Calculated properties

Calculations on an O atom (bonded to 2 In, 1 Ga and 1 Zn; 3.60 Å from the defect) at interstitial H (charge -1; as a hydroxyl; nearest metals Zn at 2.2 Å, Ga at 2.2 Å, Ga at 2.6 Å, Zn at 2.8 Å and In at 3.1 Å) in InGaZnO4 (amorphous) with r²SCAN (remark: not checked against measurements; a learned potential made the glass; metals trap two of the electrons, and in HSE06 such forms are almost never as stable as charge +1; includes a lasting rearrangement of the glass; without the cell's charged background, about 0.2 eV higher per unit of positive charge; with the core hole its sign may differ) yield an initial-state O 1s core-level binding energy shift relative to the O average in the defect-free film of -0.34 eV and an O 1s BE shift (initial state only, same atom, defective minus pristine) of -1.14 eV.